Compound & Space group & Case & Theory & Result \\
\hline
TiSe$_5$ & Cmcm & - & r²SCAN+D4 & solar absorptance of a flat surface 55 %; plasmonic FOM (−Re ε/Im ε) at 633 nm 0.14; reflectivity at 633 nm 52 %; reflectivity difference ΔR between polarisations at λ = 633 nm 37 points \\
Sr$_4$Ir$_6$O$_{19}$ & I23 & wavelength: 633, thickness: 10 & r2SCAN & solar absorptance of a flat surface 60 %; visible light transmission (VLT) at 10 nm film thickness 88 %; width of the hyperbolic energy window 0.00 eV; reflectivity difference ΔR between polarisations at λ = 633 nm 0 points; mean absorption cross section per unit volume of a small sphere in water at wavelengths from 400 to 700 nm 20.6 μm² per μm³; mean absorption cross section per unit volume of a small sphere in water at wavelengths from 700 to 1350 nm 17.1 μm² per μm³ \\